At the PET-OMat-S+D3(BJ) (machine-learned potential) level, tetragonal CdZnGeS<sub>4</sub> (I-4, #82) shows a lowest zone-center optical phonon frequency (negative if imaginary) of 74.54 cm^-1.
According to MACE-MPA-0 (machine-learned potential), Sb2Al3N5 (I-4m2) (at 3 GPa) has a lowest zone-center optical phonon frequency (negative if imaginary) of -304.8 cm^-1.